Calculated properties

r²SCAN run on C15 CaAl2 (Fd-3m, cubic) (remark: not checked against measurements) finished: share of the projected density of states at the Fermi level (Ca s orbitals) = 3 %, share of the projected density of states at the Fermi level (Ca p orbitals) = 2 %, share of the projected density of states at the Fermi level (Ca d orbitals) = 13 %, share of the projected density of states at the Fermi level (Al s orbitals) = 14 %, share of the projected density of states at the Fermi level (Al p orbitals) = 66 %, share of the projected density of states at the Fermi level (Al d orbitals) = 2 %
r²SCAN run on W2N (I41/amd, tetragonal) (remark: not checked against measurements; the lattice has imaginary phonons at 295 K in one or more functionals) finished: share of the projected density of states at the Fermi level (W s orbitals) = 2 %, share of the projected density of states at the Fermi level (W p orbitals) = 2 %, share of the projected density of states at the Fermi level (W d orbitals) = 87 %, share of the projected density of states at the Fermi level (N s orbitals) = 1 %, share of the projected density of states at the Fermi level (N p orbitals) = 8 %
r²SCAN run on Heusler AlHfPd2 (remark: not checked against measurements; the lattice has imaginary phonons at 295 K in one or more functionals) finished: share of the projected density of states at the Fermi level (Hf s orbitals) = 1 %, share of the projected density of states at the Fermi level (Hf p orbitals) = 1 %, share of the projected density of states at the Fermi level (Hf d orbitals) = 40 %, share of the projected density of states at the Fermi level (Al s orbitals) = 1 %, share of the projected density of states at the Fermi level (Al p orbitals) = 18 %, share of the projected density of states at the Fermi level (Pd s orbitals) = 5 %
r²SCAN run on L21 GaNi2Sc (remark: not checked against measurements) finished: share of the projected density of states at the Fermi level (Ga p orbitals) = 18 %